Calculated properties

NaSrMgBiTe (P4/nmm) by vdW-DF3-opt2 => formation enthalpy -0.95 eV per atom
Hf4CrFeAl6 (P-3m1) by r2SCAN => formation enthalpy -0.44 eV per atom
Sn3SbAs (P63/mmc) by r2SCAN+rVV10 => formation enthalpy 0.22 eV per atom
Ga7B3 (gallium boride) (P21/m) by r2SCAN => formation enthalpy 0.08 eV per atom
VCr2CoAs3 (C2/m) by r2SCAN+rVV10 => formation enthalpy -0.34 eV per atom
GaS2 (gallium sulfide) (Cc) by r2SCAN+rVV10 => formation enthalpy -0.53 eV per atom
Mn4Rh2PdPt intermetallic (I4/mmm) by r2SCAN => formation enthalpy -0.54 eV per atom
Sc2V6Ru16ZnGe3Sb4 (R-3m) by r2SCAN => formation enthalpy -0.40 eV per atom
BiRh3S6 (bismuth rhodium sulfide) (P21) by r2SCAN+rVV10 => formation enthalpy -0.56 eV per atom
Mg3Co3In4 intermetallic (Im-3m) by r2SCAN => formation enthalpy 0.11 eV per atom
Pr2Cd6O8(O2) (Cmc21) by r2SCAN => formation enthalpy -1.73 eV per atom
Ba3La2Sb4 (barium lanthanum antimonide) (I4/mmm) by r2SCAN => formation enthalpy -1.12 eV per atom
double perovskite Ba2CaIrO6 by r2SCAN+rVV10 => formation enthalpy -2.46 eV per atom
Mg3NTe2 (R-3m) by r2SCAN+rVV10 => formation enthalpy -0.85 eV per atom
Rh2RuTe6 (Pnnm) by r2SCAN+rVV10 => formation enthalpy -0.41 eV per atom
Sr2CaSi2O7 (P-421m) by r2SCAN => formation enthalpy -3.25 eV per atom